Compound; Space group; System; Functional; Remark; Result
NiCu4Al2; R3m; +0.75% biaxial strain in the (0001) plane; EAM (force field); doubtful: it relaxed to a cell whose proportions differ from the given one's by over 8%; "elastic strain energy 0.606 meV/atom; average in-plane normal stress (+ tensile, − compressive) 0.976 GPa"
TaNbN2; P-6m2; +2% biaxial strain in the (0001) plane, other dimensions held; DFT-LDA; -; "electronic density of states near the Fermi level (within about 0.2 eV) 0.215 states/eV per atom; average electron speed at the Fermi level 4.410 10⁵ m/s"